BH2OC(CF3)(CHC(CF3)(O))/Rh(211)
functional: r2SCAN+rVV10//rev-vdW-DF2
remark: the same calculation in rev-vdW-DF2 missed its lab check on binding energies; the slab's lower magnetic state isn't used
Gibbs adsorption energy within the harmonic approximation at 200 °C and 10 Pa: -2.41 eV
Gibbs adsorption energy within the harmonic approximation at 300 °C and 10 Pa: -2.11 eV
Gibbs adsorption energy within the harmonic approximation at 400 °C and 10 Pa: -1.82 eV

SiH3Cl on the Mo/Si-terminated (110) surface of tetragonal MoSi2
functional: RPBE//rev-vdW-DF2
remark: the same calculation in rev-vdW-DF2 missed its lab check on binding energies
Gibbs adsorption energy within the harmonic approximation at 200 °C and 10 Pa: 0.50 eV
Gibbs adsorption energy within the harmonic approximation at 300 °C and 10 Pa: 0.74 eV
Gibbs adsorption energy within the harmonic approximation at 400 °C and 10 Pa: 0.99 eV

atomic Zn on W(110)
functional: r2SCAN+rVV10//rev-vdW-DF2
remark: the same calculation in rev-vdW-DF2 missed its lab check on binding energies
Gibbs adsorption energy within the harmonic approximation at 200 °C and 10 Pa: -1.04 eV
Gibbs adsorption energy within the harmonic approximation at 300 °C and 10 Pa: -0.84 eV
Gibbs adsorption energy within the harmonic approximation at 400 °C and 10 Pa: -0.64 eV

EtCpH* on Ru(10-15), EtCpH: 1-ethylcyclopentadiene
functional: RPBE//rev-vdW-DF2
remark: the same calculation in rev-vdW-DF2 missed its lab check on binding energies
Gibbs adsorption energy within the harmonic approximation at 200 °C and 10 Pa: 0.05 eV
Gibbs adsorption energy within the harmonic approximation at 300 °C and 10 Pa: 0.35 eV
Gibbs adsorption energy within the harmonic approximation at 400 °C and 10 Pa: 0.64 eV

AlH(CH3)Br adsorbed on Al3Sc(111) exposing both Al and Sc atoms
functional: optB88-vdW//rev-vdW-DF2
remark: the same calculation in rev-vdW-DF2 missed its lab check on binding energies; some starts fell apart, so it may be short-lived
Gibbs adsorption energy within the harmonic approximation at 200 °C and 10 Pa: -0.47 eV
Gibbs adsorption energy within the harmonic approximation at 300 °C and 10 Pa: -0.21 eV
Gibbs adsorption energy within the harmonic approximation at 400 °C and 10 Pa: 0.05 eV

Al(C2H5)2(EtCp) adsorbed on Al-terminated RuAl(100)
functional: rev-vdW-DF2
remark: this method missed its lab check on binding energies
Gibbs adsorption energy within the harmonic approximation at 200 °C and 10 Pa: -0.24 eV
Gibbs adsorption energy within the harmonic approximation at 300 °C and 10 Pa: 0.09 eV
Gibbs adsorption energy within the harmonic approximation at 400 °C and 10 Pa: 0.42 eV

SiF3N(CH3)2 adsorbed on the (111) facet of NiSi2 with Si as the terminating layer
functional: optB88-vdW//rev-vdW-DF2
remark: the same calculation in rev-vdW-DF2 missed its lab check on binding energies
Gibbs adsorption energy within the harmonic approximation at 200 °C and 10 Pa: 0.68 eV
Gibbs adsorption energy within the harmonic approximation at 300 °C and 10 Pa: 0.93 eV
Gibbs adsorption energy within the harmonic approximation at 400 °C and 10 Pa: 1.18 eV

Si(CH3)3(OC(CH3)(CHC(CH3)(O))) adsorbed on Mo(110)
functional: r2SCAN+rVV10//rev-vdW-DF2
remark: the same calculation in rev-vdW-DF2 missed its lab check on binding energies
Gibbs adsorption energy within the harmonic approximation at 200 °C and 10 Pa: -2.13 eV
Gibbs adsorption energy within the harmonic approximation at 300 °C and 10 Pa: -1.78 eV
Gibbs adsorption energy within the harmonic approximation at 400 °C and 10 Pa: -1.44 eV

Si(CH3)3(OC(CH3)(CHC(CH3)(O))) on Cu(111)
functional: r2SCAN+rVV10//rev-vdW-DF2
remark: the same calculation in rev-vdW-DF2 missed its lab check on binding energies
Gibbs adsorption energy within the harmonic approximation at 200 °C and 10 Pa: 0.10 eV
Gibbs adsorption energy within the harmonic approximation at 300 °C and 10 Pa: 0.40 eV
Gibbs adsorption energy within the harmonic approximation at 400 °C and 10 Pa: 0.69 eV

H2 adsorbed on IrAl(110) exposing both Al and Ir atoms
functional: optB88-vdW//rev-vdW-DF2
remark: the same calculation in rev-vdW-DF2 missed its lab check on binding energies
Gibbs adsorption energy within the harmonic approximation at 200 °C and 10 Pa: 0.64 eV
Gibbs adsorption energy within the harmonic approximation at 300 °C and 10 Pa: 0.77 eV
Gibbs adsorption energy within the harmonic approximation at 400 °C and 10 Pa: 0.90 eV

AlH(CH3)2 adsorbed on Al-terminated Al3Ti(110)
functional: optB88-vdW//rev-vdW-DF2
remark: the same calculation in rev-vdW-DF2 missed its lab check on binding energies; some starts fell apart, so it may be short-lived
Gibbs adsorption energy within the harmonic approximation at 200 °C and 10 Pa: -0.06 eV
Gibbs adsorption energy within the harmonic approximation at 300 °C and 10 Pa: 0.21 eV
Gibbs adsorption energy within the harmonic approximation at 400 °C and 10 Pa: 0.48 eV

H2O* on Ni(111)
functional: r2SCAN+rVV10//rev-vdW-DF2
remark: the same calculation in rev-vdW-DF2 missed its lab check on binding energies
Gibbs adsorption energy within the harmonic approximation at 200 °C and 10 Pa: 0.44 eV
Gibbs adsorption energy within the harmonic approximation at 300 °C and 10 Pa: 0.65 eV
Gibbs adsorption energy within the harmonic approximation at 400 °C and 10 Pa: 0.84 eV